First-principles data

formula, case, theory, calculated widest band gap in the vicinity of the Fermi level [eV], calculated E_LUMO − E_HOMO [eV], cell spin magnetic moment [μB], largest on-site spin moment [μB], experimental value
aluminum nitride (AlN), "neutral point defect v_Al, under +1% of biaxial strain in the (0001) plane, 36-atom cell", HSE06+D3(BJ)-ATM, 3.057, 0.890, 3, 0.491, "undoped AlN (2H, P63mc): band gap 6.2 eV (direct)"